Calculated properties

When Cl2HgO2SnSr (space group Cm) is calculated with DFT-PBEsol, the vt (polycrystal) is 1.613 km s⁻¹ and the elastic-constant Debye temperature TD is 195.6 K.

When BaCaCs2Se4Zn (space group Cm) is calculated with PET-OMAD-S (machine-learned potential), the vt (polycrystal) is 1.387 km s⁻¹ and the elastic-constant Debye temperature TD is 140.6 K.

We ran DFT-PBEsol on Ca4SeTe3 (space group Cmmm) and found that its vt (polycrystal) is 2.503 km s⁻¹ and its elastic-constant Debye temperature TD is 266.6 K.

We ran DFT-HSE06 on the strontium manganese carbide SrMn2C2 (space group I4/mmm) and found that its vt (polycrystal) is 3.358 km s⁻¹ and its elastic-constant Debye temperature TD is 466.9 K.

We ran N12 on AsBe2P3Si2 (space group C2) and found that its vt (polycrystal) is 4.971 km s⁻¹ and its elastic-constant Debye temperature TD is 642.5 K.

We ran SevenNet-l3i5+D3(BJ) (machine-learned potential) on Br2I2ORbTa (space group C2) and found that its vt (polycrystal) is 1.366 km s⁻¹ and its elastic-constant Debye temperature TD is 144.3 K.

When Au2HgSiS3Se (space group Cm) is calculated with DFT-PBEsol (remark: doubtful: it relaxed to a cell whose proportions differ from the given one's by over 8%), the vt (polycrystal) is 1.116 km s⁻¹ and the elastic-constant Debye temperature TD is 133.4 K.

When CoIrSb2Te2 (space group P21) is calculated with SevenNet-0 (machine-learned potential), the vt (polycrystal) is 1.831 km s⁻¹ and the elastic-constant Debye temperature TD is 219.8 K.

When TaNb3Pt4 intermetallic (space group Fmm2) is calculated with PET-OMAD-S (machine-learned potential), the vt (polycrystal) is 2.522 km s⁻¹ and the elastic-constant Debye temperature TD is 333.7 K.

We ran PET-OMat-S (machine-learned potential) on AgCdCuS3SeSn (space group P1) and found that its vt (polycrystal) is 1.936 km s⁻¹ and its elastic-constant Debye temperature TD is 223.8 K.

When cubic O2Zr is calculated with DFT-PBEsol, the vt (polycrystal) is 4.186 km s⁻¹ and the elastic-constant Debye temperature TD is 629.9 K. When O2Zr (phase not stated) is measured, the transverse speed of sound is 3.66 km/s (ceramic, sample density 5.70 g/cm3).

When Sr4Au4Bi3Sb (space group P-43m) is calculated with DFT-PBEsol, the vt (polycrystal) is 1.501 km s⁻¹ and the elastic-constant Debye temperature TD is 163.3 K.

When the cobalt nickel vanadium silicide Co3NiV2Si6 (space group Fmm2) is calculated with PET-OMat-S (machine-learned potential), the vt (polycrystal) is 3.645 km s⁻¹ and the elastic-constant Debye temperature TD is 514.1 K.

When the magnesium beryllium mercury telluride Mg2BeHgTe4 (space group P-42m) is calculated with MACE-MPA-0 (machine-learned potential), the vt (polycrystal) is 1.712 km s⁻¹ and the elastic-constant Debye temperature TD is 180.3 K.

We ran DFT-PBEsol on the cesium magnesium tin telluride Cs2Mg2SnTe4 (space group C2/m) and found that its vt (polycrystal) is 1.601 km s⁻¹ and its elastic-constant Debye temperature TD is 159.2 K.

We ran PET-MAD-S 1.6 (machine-learned potential) on Ac4AsBr2H4P (space group C2/m) and found that its vt (polycrystal) is 2.187 km s⁻¹ and its elastic-constant Debye temperature TD is 253.5 K.

When AlCu2InS2Se2 (space group P1) is calculated with PET-MAD-S 1.6 (machine-learned potential), the vt (polycrystal) is 2.333 km s⁻¹ and the elastic-constant Debye temperature TD is 280.9 K.

We ran DFT-PBEsol on Mn4Fe3Ni intermetallic (space group P4/mmm) and found that its vt (polycrystal) is 3.260 km s⁻¹ and its elastic-constant Debye temperature TD is 490.0 K.

We ran DFT-PBEsol on MgTi2Cu3 intermetallic (space group P4/mmm) and found that its vt (polycrystal) is 2.659 km s⁻¹ and its elastic-constant Debye temperature TD is 364.7 K.

When Co3AlNi2 (space group P3m1) is calculated with DFT-PBEsol, the vt (polycrystal) is 3.421 km s⁻¹ and the elastic-constant Debye temperature TD is 513.7 K.

When Cl4GaINa4 (space group C2/m) is calculated with DFT-PBEsol, the vt (polycrystal) is 2.011 km s⁻¹ and the elastic-constant Debye temperature TD is 228.2 K.

When ZrGeO4 (space group Cmmm) is calculated with DFT-PBEsol, the vt (polycrystal) is 4.348 km s⁻¹ and the elastic-constant Debye temperature TD is 646.6 K.

When TaNbMn intermetallic (space group Ima2) is calculated with MACE-MPA-0 (machine-learned potential), the vt (polycrystal) is 2.111 km s⁻¹ and the elastic-constant Debye temperature TD is 281.0 K.

When BaBr2I2Sr (space group Imma) is calculated with DFT-PBEsol, the vt (polycrystal) is 1.262 km s⁻¹ and the elastic-constant Debye temperature TD is 129.3 K.

We ran DFT-PBEsol on the barium calcium hafnium oxide BaCa5HfO8 (space group Immm) and found that its vt (polycrystal) is 3.628 km s⁻¹ and its elastic-constant Debye temperature TD is 483.4 K.

We ran DFT-PBEsol on WPd2 (space group Immm) and found that its vt (polycrystal) is 2.849 km s⁻¹ and its elastic-constant Debye temperature TD is 387.8 K.

When BiIr4P4Sb3 (space group P1) is calculated with DFT-PBEsol, the vt (polycrystal) is 3.008 km s⁻¹ and the elastic-constant Debye temperature TD is 374.6 K.

When Cu2GeMgSeTe3 (space group Cm) is calculated with PET-OMAD-S (machine-learned potential), the vt (polycrystal) is 1.853 km s⁻¹ and the elastic-constant Debye temperature TD is 207.9 K.

We ran PET-MAD-S 1.6 (machine-learned potential) on CaSe2SnSr2Te2 (space group P2/m) and found that its vt (polycrystal) is 2.356 km s⁻¹ and its elastic-constant Debye temperature TD is 244.7 K.

We ran PET-OMAD-S (machine-learned potential) on CuInTeS (space group Cc) and found that its vt (polycrystal) is 1.923 km s⁻¹ and its elastic-constant Debye temperature TD is 220.4 K.

When FrCsTiCl6 (space group F-43m) is calculated with BEEF-vdW, the vt (polycrystal) is 1.172 km s⁻¹ and the elastic-constant Debye temperature TD is 120.2 K.

When Zr6PtBiSb (space group P-6) is calculated with SevenNet-l3i5 (machine-learned potential), the vt (polycrystal) is 1.768 km s⁻¹ and the elastic-constant Debye temperature TD is 210.1 K.